Calculated properties

Si5C3 (#8) (-2.4% biaxial strain in the (001) plane, other dimensions held) was studied in Tersoff (force field), where its E_strained − E_unstrained equals 20.34 meV/atom and its average in-plane stress (σ_xx + σ_yy)/2 (tensile > 0) equals -11.94 GPa.
Within PBE+D3(BJ), W3NbS8 (#187) (-1.5% biaxial strain in the (0001) plane) is found to have an E_strained − E_unstrained of 7.601 meV/atom and an average in-plane stress (σ_xx + σ_yy)/2 (tensile > 0) of -4.562 GPa.
2H-Ge (-0.75% uniaxial strain along [11-20]) was studied in GFN1-xTB (tight binding), where its E_strained − E_unstrained equals 0.400 meV/atom and its applied uniaxial stress (σ > 0 for tension) equals -0.694 GPa.
Within SevenNet-l3i5 (machine-learned potential), Mg5ZnO6 (#12) (+1.5% biaxial strain in the (010) plane) is found to have an E_strained − E_unstrained of 4.238 meV/atom and an average in-plane stress (σ_xx + σ_yy)/2 (tensile > 0) of 4.591 GPa.
In2Ga2AlAs5 (#160) (+3% biaxial strain in the (0001) plane, other dimensions held) was studied in PBEsol, where its E_strained − E_unstrained equals 19.30 meV/atom and its average in-plane stress (σ_xx + σ_yy)/2 (tensile > 0) equals 3.935 GPa.
Within SevenNet-0 (machine-learned potential), MgZn2O3 (#36) (-3% uniaxial strain along [010], other dimensions held) is found to have an E_strained − E_unstrained of 6.534 meV/atom and an applied uniaxial stress (σ > 0 for tension) of -5.692 GPa.
Within PET-OMat-S (machine-learned potential), GaAlP2 (#156) (+1.5% uniaxial strain along [11-20], other dimensions held) is found to have an E_strained − E_unstrained of 2.130 meV/atom and an applied uniaxial stress (σ > 0 for tension) of 2.149 GPa.
Within EAM (force field), Fe5Co2 (#69) (+2.4% biaxial strain in the (001) plane) is found to have an E_strained − E_unstrained of 13.13 meV/atom and an average in-plane stress (σ_xx + σ_yy)/2 (tensile > 0) of 7.201 GPa.
Within PBE, Cr3P (#121) (-2% biaxial strain in the (110) plane) (remark: doubtful) is found to have an E_strained − E_unstrained of 14.39 meV/atom.
Li2TaSbO6 (#146) (+3% shear strain between [0001] and [11-20]) was studied in MACE-MPA-0 (machine-learned potential), where its E_strained − E_unstrained equals 3.332 meV/atom and its shear stress τ equals 3.284 GPa.
Rb2MoO4 (C2/m) (+0.75% uniaxial strain along [100]) was studied in PET-OMAD-S (machine-learned potential), where its E_strained − E_unstrained equals 0.123 meV/atom and its applied uniaxial stress (σ > 0 for tension) equals 0.260 GPa.
Within rigid-ion Morse (force field), GeSi2O6 (#21) (+1.2% biaxial strain in the (100) plane) is found to have an E_strained − E_unstrained of 2.576 meV/atom and an average in-plane stress (σ_xx + σ_yy)/2 (tensile > 0) of 2.314 GPa.
CaMg2Sb2 (P-3m1) (+2.4% biaxial strain in the (10-10) plane) was studied in PET-MAD-S 1.6 (machine-learned potential), where its E_strained − E_unstrained equals 7.542 meV/atom and its average in-plane stress (σ_xx + σ_yy)/2 (tensile > 0) equals 1.747 GPa.
Within PBEsol, YScGa4N6 (#8) (-1.6% biaxial strain in the (100) plane) is found to have an E_strained − E_unstrained of 4.640 meV/atom and an average in-plane stress (σ_xx + σ_yy)/2 (tensile > 0) of -3.587 GPa.
Within PET-MAD-S 1.6+D3(BJ) (machine-learned potential), In3NPAs (#44) (+2.25% shear strain between [010] and [001]) is found to have an E_strained − E_unstrained of 1.686 meV/atom and a shear stress τ of 1.028 GPa.
Within MACE-MPA-0 (machine-learned potential), ZrWTi2C4 (#166) (-1.5% biaxial strain in the (0001) plane) is found to have an E_strained − E_unstrained of 7.604 meV/atom and an average in-plane stress (σ_xx + σ_yy)/2 (tensile > 0) of -7.574 GPa.